Calculated properties

We ran DD-r²SCANH on a neutral S-on-Se antisite in CdZn5S5Se (R3) (48-atom cell) and found that its calculated widest gap near the Fermi level is 3.508 eV and its calculated gap between filled and empty levels is 3.508 eV.

We ran DFT (r2SCAN) on the (110) Cu4 Sc1 Y5 surface (P4/mmm) (film thickness 4.8 Å) and found that its mean distance to the nearest neighbour is 2.764 Å, its distance between the film's outermost nuclei is 2.550 Å and its shortest distance between two atoms is 2.729 Å.

When Si7C (Cm) is calculated with DFT-PBEsol, the density of states within about 0.4 eV of the Fermi level is 0.108 states/eV per atom.

When the (010) Cl1 Gd1 O3 Se1 surface (Pnma) (film thickness 3.5 Å) is calculated with PBEsol+SOC, the surface energy is 0.43 J/m².